First-principles data

Compound; Space group; System; Theory; Remark; Result
triclinic Ca₂NiTe₄O₁₀Cl₂; P1̄; neutral missing tellurium atom (3-fold site), 38-atom cell; hybrid DFT (HSE06); doubtful; calculated largest spacing between adjacent energy levels near the Fermi level 1.379 eV
tetragonal SrMg₂H₆; P4/mmm; -; hybrid DFT (HSE06); -; "calculated largest spacing between adjacent energy levels near the Fermi level 3.763 eV; calculated gap between the highest occupied and lowest unoccupied levels 3.763 eV"
monoclinic ordered MoS₀.₆Se₁.₄; Cm; substitutional tellurium impurity at the sulfur site (site 2 of 3), 16.7% Te; HSE06+D3(BJ); -; "calculated largest spacing between adjacent energy levels near the Fermi level 1.394 eV; calculated gap between the highest occupied and lowest unoccupied levels 1.394 eV"
tetragonal CsMnF₄; P4/n; neutral missing fluorine atom (3-fold site), 24-atom cell; DFT-LDA; -; "calculated largest spacing between adjacent energy levels near the Fermi level 0.595 eV; calculated gap between the highest occupied and lowest unoccupied levels 0.595 eV"